Within r2SCAN+SOC, Tl3PS4 [Pnma] is found to have a valence spin splitting of 0.00 meV, a valence spin splitting coefficient α of 0.00 eV Å, a conduction spin splitting of 0.00 meV and a conduction spin splitting coefficient α of 0.00 eV Å. Within r2SCAN+SOC, Sr3B6O11F2 [P21] is found to have a valence spin splitting of 0.00 meV and a conduction spin splitting of 0.00 meV. Within r2SCAN+SOC, 1T-Sc2CCl2 is found to have a valence spin splitting of 0.00 meV, a valence spin splitting coefficient α of 0.00 eV Å, a conduction spin splitting of 0.00 meV and a conduction spin splitting coefficient α of 0.00 eV Å. Within r2SCAN+SOC, NiRb6Si2O8 [P-1] is found to have a valence spin splitting of 0.00 meV, a valence spin splitting coefficient α of 0.00 eV Å, a conduction spin splitting of 0.00 meV and a conduction spin splitting coefficient α of 0.00 eV Å.